Simulation summary

At the r2SCAN+rVV10 level, GdHg₇Zn₈PSe₈S₇(11-1) surface (Cm, #8) shows a surface energy per unit area of 0.48 J/m2.

At the r2SCAN level, intermetallic NiPbBi₂ (Pnma, #62) shows a net magnetization of 0.00 μB/atom.

At the HSE06 level, the calcium oxide CaO₃ (Aea2, #41) shows a calculated E_gap of 4.68 eV.

According to B3LYP, LiPa3O8 (I4/mmm) has an average volume per atom of 12.8 Å³ per atom.

According to r2SCAN, intermetallic Ti₄Ru₃Pt (Pmmm, #47) has a net magnetization of 0.00 μB/atom.

According to r2SCAN+rVV10, the rubidium scandium telluride RbScTe₂ (P-3m1, #164) has a net magnetization of 0.00 μB/atom.

According to r2SCAN+rVV10, with faces that a learned potential relaxed and DFT didn't, the indium sulfide In₄S₃ (Pnnm, #58) has a 5 nm particle formation energy from slabs optimized with a machine learning potential rather than DFT of -0.481 eV/atom.

According to r2SCAN, intermetallic HfNi₄Pt (F-43m, #216) has an average energy of a set of vacancies of 1.73 eV.